* BaMgGe (P2₁3): HSE06 directional harmonic mean hole mass ⟨1/m_h*⟩⁻¹ 0.494 m0
* MgRhPtAl (F-43m): optPBE-vdW DOS within ~0.4 eV of E_F 0.417 states/eV per atom
* Fe₂Pd₃Au (P4/mmm), (110)-oriented surface, d_slab = 7.7 Å: TASK net magnetization 1.3 Bohr magnetons per atom
* CsInVCl₆ (P312), (112̄0)-oriented surface, d_slab = 13.0 Å: r2SCAN+rVV10 (remark: not the ground state) VBM depth below vacuum 4.9 eV
* ZrS2, (001) film, about 13 Å thick: HISS+SOC calculated VBM–CBM gap 1.6 eV
* Pt₃Au₂ (P3̄m1), neutral vacancy on the Pt sublattice (V_Pt) (next to 6 Au and 6 Pt), supercell of 35 atoms: PBEsol DOS within ~0.4 eV of E_F 0.985 states/eV per atom
* YSi3 (I4/mmm), Cd substituting for Y (site 2 of 2), 1 in 8: PBEsol (remark: doubtful) energy of substitution 3.3 eV
* vanadium(IV) selenide (VSe₂) (Cmce): r2SCAN+D3(BJ) net magnetization 0.3 Bohr magnetons per atom